r2SCAN+DMFT at 600 K with a fixed double counting predicts that rhombohedral SnCo8Fe7 (R-3m) has a share of the density of states projected onto magnetic ions at the poorer gap edge in dynamical mean-field theory (0 if there is no gap or a wide band sets it) of 0.00 % and an average long-lived magnetic moment of the Fe atoms from DMFT of 2.48 Bohr magnetons. r2SCAN+DMFT at 600 K with a fixed double counting predicts that Ni3SnN (Pm-3m) (double counting: fixed, bands: r2scan, kelvin: 600) has a share of the density of states projected onto magnetic ions at the poorer gap edge in dynamical mean-field theory (0 if there is no gap or a wide band sets it) of 0.00 %. r2SCAN+DMFT at 600 K predicts that tetragonal V2Nb7O9 (P4/mmm) (double counting: following, bands: r2scan, kelvin: 600) has a share of the density of states projected onto magnetic ions at the poorer gap edge in dynamical mean-field theory (0 if there is no gap or a wide band sets it) of 0.00 %. r2SCAN+DMFT at 600 K with a fixed double counting gives Na6CaTi7Te14 (P-3) (double counting: fixed, bands: r2scan, kelvin: 600) a share of the density of states projected onto magnetic ions at the poorer gap edge in dynamical mean-field theory (0 if there is no gap or a wide band sets it) of 0.00 %. PBEsol+DMFT at 600 K with a fixed double counting predicts that tetragonal CoLaSi (P4/nmm) (double counting: fixed, kelvin: 600) has a share of the density of states projected onto magnetic ions at the poorer gap edge in dynamical mean-field theory (0 if there is no gap or a wide band sets it) of 0.00 %. r2SCAN+DMFT at 600 K with a fixed double counting gives orthorhombic Nb2PbBa5S10 (Fmm2) (double counting: fixed, bands: r2scan, kelvin: 600) a share of the density of states projected onto magnetic ions at the poorer gap edge in dynamical mean-field theory (0 if there is no gap or a wide band sets it) of 0.00 %. r2SCAN+DMFT at 600 K with a fixed double counting predicts that cubic NiCo3 (Pm-3n) (double counting: fixed, bands: r2scan, kelvin: 600) has a share of the density of states projected onto magnetic ions at the poorer gap edge in dynamical mean-field theory (0 if there is no gap or a wide band sets it) of 0.00 % and an average long-lived magnetic moment of the Co atoms from DMFT of 0.90 Bohr magnetons. PBEsol+DMFT at 600 K with a fixed double counting gives NbCr2GaC2 (P63/mmc) (double counting: fixed, bands: pbesol, kelvin: 600) a share of the density of states projected onto magnetic ions at the poorer gap edge in dynamical mean-field theory (0 if there is no gap or a wide band sets it) of 0.00 %.